DFT results

Ag3Cu3Pt in Cmcm, +0.5% biaxial strain in the (100) plane by r²SCAN → longest Cu bond length in the first coordination shell 3.099 Å, strain perpendicular to the (100) plane -0.560 %
CuGe2As3 in Cc, at 2 GPa by r²SCAN → longest Cu bond length in the first coordination shell 2.339 Å, relative volume variation -2.553 %